Task: estimate the DFT-LDA result for ε-FeSi in P213 (at 4 GPa).
Answer: volume 10.3 Å³ per atom